Calculated properties

## ordered Sn$_{0.25}$Ge$_{0.75}$ in R3m, -1% uniaxial strain along [11-20]
MACE-MPA-0 (machine-learned potential) results
ΔE vs. the undeformed cell: 0.602 meV atom⁻¹
uniaxial stress σ (positive in tension): -0.738 GPa

## BaSrTi2O6 in Fm-3m, +4.5% biaxial strain in the (001) plane
DFT-PBE results
ΔE vs. the undeformed cell: 44.79 meV atom⁻¹
average in-plane stress (σ$_{xx}$ + σ$_{yy}$)/2 (tensile > 0): 11.83 GPa

## ordered Cd$_{0.2}$Zn$_{0.8}$S in P3m1, +2% biaxial strain in the (0001) plane, other dimensions held
SevenNet-l3i5+D3(BJ) (machine-learned potential) results
ΔE vs. the undeformed cell: 7.838 meV atom⁻¹
average in-plane stress (σ$_{xx}$ + σ$_{yy}$)/2 (tensile > 0): 2.918 GPa

## C, 2D sheet, +3.2% biaxial strain in its plane
LCBOP (force field) results
ΔE vs. the undeformed cell: 59.68 meV atom⁻¹
mean normal membrane stress (tension positive): 10.37 N/m

## Ba$_4$HfO$_6$ in R$\bar{3}$c, +1.5% uniaxial strain along [0001], other dimensions held
DFT-PBEsol results
remark: doubtful
ΔE vs. the undeformed cell: 2.266 meV atom⁻¹

## Mn3PtN in R-3m, +1% biaxial strain in the (10-10) plane
PET-OMat-S (machine-learned potential) results
ΔE vs. the undeformed cell: 2.493 meV atom⁻¹
average in-plane stress (σ$_{xx}$ + σ$_{yy}$)/2 (tensile > 0): 3.074 GPa

## HfZrVRe$_3$ in P6$_3$mc, +1.5% biaxial strain in the (0001) plane
PET-OMat-S (machine-learned potential) results
ΔE vs. the undeformed cell: 9.212 meV atom⁻¹
average in-plane stress (σ$_{xx}$ + σ$_{yy}$)/2 (tensile > 0): 5.659 GPa

## FePtNi$_3$ in I4mm, +2% biaxial strain in the (001) plane
PET-OMat-S (machine-learned potential) results
ΔE vs. the undeformed cell: 5.622 meV atom⁻¹
average in-plane stress (σ$_{xx}$ + σ$_{yy}$)/2 (tensile > 0): 3.435 GPa

## SrPbRu$_2$O$_6$ in I$\bar{4}$2m, +1% biaxial strain in the (110) plane, other dimensions held
MACE-MPA-0 (machine-learned potential) results
ΔE vs. the undeformed cell: 2.841 meV atom⁻¹
average in-plane stress (σ$_{xx}$ + σ$_{yy}$)/2 (tensile > 0): 3.497 GPa

## FeCoNi in P3m1, +1.5% biaxial strain in the (0001) plane, other dimensions held
PET-OMat-S (machine-learned potential) results
ΔE vs. the undeformed cell: 6.388 meV atom⁻¹
average in-plane stress (σ$_{xx}$ + σ$_{yy}$)/2 (tensile > 0): 5.896 GPa

## AuCu3-type YSn3 in Pm-3m, -1.2% uniaxial strain along [111]
CHGNet 0.3.0 (machine-learned potential) results
ΔE vs. the undeformed cell: -0.205 meV atom⁻¹
uniaxial stress σ (positive in tension): 0.211 GPa

## CdZnSSe in P3m1, +1% biaxial strain in the (0001) plane
DFT-PBE results
ΔE vs. the undeformed cell: 1.247 meV atom⁻¹
average in-plane stress (σ$_{xx}$ + σ$_{yy}$)/2 (tensile > 0): 0.903 GPa

## Ge$_2$SbAlTe$_5$ in P3m1, +2% biaxial strain in the (0001) plane, other dimensions held
DFT (LDA) results
ΔE vs. the undeformed cell: 7.821 meV atom⁻¹
average in-plane stress (σ$_{xx}$ + σ$_{yy}$)/2 (tensile > 0): 2.196 GPa

## wurtzite GaP in P6$_3$mc, +3% biaxial strain in the (0001) plane, other dimensions held
DFT-PBE results
ΔE vs. the undeformed cell: 20.61 meV atom⁻¹
average in-plane stress (σ$_{xx}$ + σ$_{yy}$)/2 (tensile > 0): 5.094 GPa

## InGa2As3 in I-4m2, -0.8% biaxial strain in the (001) plane
GFN1-xTB (tight binding) results
ΔE vs. the undeformed cell: 0.734 meV atom⁻¹
average in-plane stress (σ$_{xx}$ + σ$_{yy}$)/2 (tensile > 0): -0.603 GPa

## Sr$_3$Ni$_2$O$_5$ in Immm, +2.4% biaxial strain in the (100) plane
rigid-ion Morse (force field) results
remark: doubtful: it relaxed to a cell whose proportions differ from the given one's by over 8%
ΔE vs. the undeformed cell: 14.15 meV atom⁻¹
average in-plane stress (σ$_{xx}$ + σ$_{yy}$)/2 (tensile > 0): 6.142 GPa

## ordered PtSn$_{0.5}$Si$_{0.5}$ in Pmn2$_1$, +2% biaxial strain in the (001) plane
PET-OMAD-S (machine-learned potential) results
ΔE vs. the undeformed cell: 8.125 meV atom⁻¹
average in-plane stress (σ$_{xx}$ + σ$_{yy}$)/2 (tensile > 0): 3.684 GPa

## Ga$_7$AlP$_3$As$_5$ in Cm, +1.5% uniaxial strain along [001]
PET-OMAD-S (machine-learned potential) results
ΔE vs. the undeformed cell: 1.601 meV atom⁻¹
uniaxial stress σ (positive in tension): 1.568 GPa

## Co2Si-type Ni$_2$Ge, -2.25% biaxial strain in the (001) plane
PET-MAD-S 1.6 (machine-learned potential) results
ΔE vs. the undeformed cell: 7.641 meV atom⁻¹
average in-plane stress (σ$_{xx}$ + σ$_{yy}$)/2 (tensile > 0): -4.896 GPa

## ordered In$_{0.5}$Al$_{0.5}$Sb in P3m1, +1% biaxial strain in the (0001) plane, other dimensions held
DFT-PBEsol results
ΔE vs. the undeformed cell: 2.250 meV atom⁻¹
average in-plane stress (σ$_{xx}$ + σ$_{yy}$)/2 (tensile > 0): 1.113 GPa

## ordered Mo$_{0.875}$W$_{0.125}$ in Im$\bar{3}$m, -2% uniaxial strain along [001]
EAM (force field) results
ΔE vs. the undeformed cell: 7.438 meV atom⁻¹
uniaxial stress σ (positive in tension): -7.524 GPa

## SnPS3 in P21/c, -0.75% biaxial strain in the (001) plane
PET-OMat-S (machine-learned potential) results
ΔE vs. the undeformed cell: 0.271 meV atom⁻¹
average in-plane stress (σ$_{xx}$ + σ$_{yy}$)/2 (tensile > 0): -0.243 GPa

## alpha-quartz SiO$_2$ in P3$_1$21, +2.4% biaxial strain in the (0001) plane
non-SCC DFTB (tight binding) results
ΔE vs. the undeformed cell: 3.217 meV atom⁻¹
average in-plane stress (σ$_{xx}$ + σ$_{yy}$)/2 (tensile > 0): 1.664 GPa

## Ba$_2$TiSnO$_6$ in P4/mmm, +1.5% biaxial strain in the (001) plane
DFT-PBE results
ΔE vs. the undeformed cell: 5.043 meV atom⁻¹
average in-plane stress (σ$_{xx}$ + σ$_{yy}$)/2 (tensile > 0): 3.978 GPa